Simulation summary

CuPt-ordered In2PAs, (11-20) surface, 4.3 Å film by PBE => mean distance to the nearest neighbour 2.546 Å, distance between the film's outermost nuclei 2.832 Å, shortest distance between two atoms 2.511 Å
Ti2ZrN3 [Immm, #71], (0 1 0) surface, 8.7 Å film by PBEsol => mean distance to the nearest neighbour 2.078 Å, distance between the film's outermost nuclei 6.583 Å, shortest distance between two atoms 2.008 Å
Sn2RuPdLa [I-4m2, #119], (1 0 0) surface, 8.9 Å film by PBE => mean distance to the nearest neighbour 2.676 Å, distance between the film's outermost nuclei 7.187 Å, shortest distance between two atoms 2.551 Å
SnCSi6 [R3m, #160], (11-20) surface, 11.3 Å film by PBE => mean distance to the nearest neighbour 2.142 Å, distance between the film's outermost nuclei 9.579 Å, shortest distance between two atoms 1.916 Å
CaBaF4 [R-3m, #166], (11-20) surface, 4.1 Å film by PBEsol => mean distance to the nearest neighbour 2.300 Å, distance between the film's outermost nuclei 2.315 Å, shortest distance between two atoms 2.247 Å
LaNbO4 [I41/a], (001) surface, 11.7 Å film by PBE => mean distance to the nearest neighbour 1.964 Å, distance between the film's outermost nuclei 10.58 Å, shortest distance between two atoms 1.831 Å
zircon-type VYO4, (1 1 0) surface, 7.5 Å film by PBEsol => mean distance to the nearest neighbour 1.801 Å, distance between the film's outermost nuclei 6.951 Å, shortest distance between two atoms 1.697 Å
ZnCuSe2 [R3m, #160], (11-20) surface, 5.8 Å film by PBEsol => mean distance to the nearest neighbour 2.340 Å, distance between the film's outermost nuclei 4.402 Å, shortest distance between two atoms 2.303 Å
GaAl3O6 [R-3], (11-20) surface, 9.7 Å film by PBEsol => mean distance to the nearest neighbour 1.821 Å, distance between the film's outermost nuclei 9.109 Å, shortest distance between two atoms 1.698 Å
Ga3InAs4 [Cm, #8], (0 1 0) surface, 8.3 Å film by PBE => mean distance to the nearest neighbour 2.488 Å, distance between the film's outermost nuclei 6.913 Å, shortest distance between two atoms 2.439 Å
Rb2SbBr6 [Fm-3m, #225], (1 1 1) surface, 18.4 Å film by PBEsol => mean distance to the nearest neighbour 2.898 Å, distance between the film's outermost nuclei 15.31 Å, shortest distance between two atoms 2.675 Å
TiHf2C3 [P-3m1, #164], (10-10) surface, 5.6 Å film by PBE => mean distance to the nearest neighbour 2.080 Å, distance between the film's outermost nuclei 4.200 Å, shortest distance between two atoms 1.996 Å
MoWNb2 [Cmmm, #65], (0 1 0) surface, 6.8 Å film by PBEsol => mean distance to the nearest neighbour 2.718 Å, distance between the film's outermost nuclei 4.628 Å, shortest distance between two atoms 2.673 Å
Pt2GeSi, (001) thin film, about 7 Å thick (on the ordered crystal's own axes), with Pb for the outermost Ge by PBEsol => mean distance to the nearest neighbour 2.442 Å, height between the outermost atoms 6.661 Å, distance from a replaced site to the nearest atom of the rest of the film 2.893 Å
ThCr2Si2-type Pd2BaAs2 [I4/mmm, #139], (1 0 0) surface, 6.8 Å film by PBE => mean distance to the nearest neighbour 2.682 Å, distance between the film's outermost nuclei 4.668 Å, shortest distance between two atoms 2.478 Å
rock-salt LaAs [Fm-3m], (110) surface, 15.3 Å film by PBE => mean distance to the nearest neighbour 3.028 Å, distance between the film's outermost nuclei 13.03 Å, shortest distance between two atoms 2.950 Å
MgTaN2, (110) film, about 9 Å thick ({100} on the underlying cubic axes), with Cd for the outermost Mg by PBEsol => mean distance to the nearest neighbour 2.127 Å, height between the outermost atoms 8.165 Å, distance from a replaced site to the nearest atom of the rest of the film 2.267 Å
Fe3InO4Cl4, freestanding sheet by PBE (remark: not the ground state) => mean distance to the nearest neighbour 2.134 Å, height between the outermost atoms 5.423 Å, lattice constant a 3.793 Å, lattice constant b 6.889 Å, mean distance from Fe to its 4 nearest neighbours 2.052 Å
BAs [P6_3/mmc, #194], freestanding sheet, 3 layers by rev-vdW-DF2 => mean distance to the nearest neighbour 1.956 Å, height between the outermost atoms 7.321 Å, mean spacing of the layers 3.657 Å
CuMgO3 [R-3, #148], (0001) surface, 18.2 Å film by r²SCAN => mean distance to the nearest neighbour 1.909 Å, distance between the film's outermost nuclei 15.86 Å, shortest distance between two atoms 1.831 Å
PbTh [R-3m, #166], (11-20) surface, 8.7 Å film by r²SCAN => mean distance to the nearest neighbour 3.348 Å, distance between the film's outermost nuclei 6.928 Å, shortest distance between two atoms 3.265 Å
SnGeSe4 [P2/m], sheet, 1 layer by PBE+D3(BJ) => mean distance to the nearest neighbour 2.609 Å, height between the outermost atoms 3.149 Å, lattice constant a 3.707 Å, lattice constant b 6.433 Å
B32 CdLi, (1 1 1) surface, 11.5 Å film by PBEsol => mean distance to the nearest neighbour 2.791 Å, distance between the film's outermost nuclei 10.18 Å, shortest distance between two atoms 2.771 Å
Cd3Zn2S3Se2 [R3m], (11-20) surface, 8.1 Å film by r²SCAN => mean distance to the nearest neighbour 2.407 Å, distance between the film's outermost nuclei 6.968 Å, shortest distance between two atoms 2.256 Å